DFT results

According to r2SCAN+U, triclinic NiGeWO6 (space group P1) has a mass per unit volume of 6.43 g/cc and a ΔE vs. competing phases of 129 meV per atom. According to r2SCAN+U, cubic Mn3Cr2Ge3O12 (space group Ia-3d) has an energy gain of the lowest magnetic state found (collinear or noncollinear) over the trial's own order of 0.0 meV per magnetic atom, an energy gain of noncollinear order at fixed geometry of 0.0 meV per magnetic atom, a noncollinear (NCL) energy gain ΔE vs. the lowest collinear (CL) state of 0.0 meV per magnetic atom, a stabilisation energy of non-coplanar magnetic order with respect to the lowest-energy planar or collinear order of 0.0 meV per magnetic atom, an energy of the FM state above the lowest magnetic order (collinear or noncollinear) of 0.0 meV per magnetic atom and a magnetization allowing for noncollinear spins of 1.12 T. According to DFT-r2SCAN, rhombohedral CaTiAs2 (space group R-3m) has a formation energy per atom of -1.2 eV atom⁻¹. According to r2SCAN+rVV10, a (001) slab of tetragonal KMn2AsTe (space group I4mm) (remark: may be polar) has a specific surface energy of 0.4 J/m2.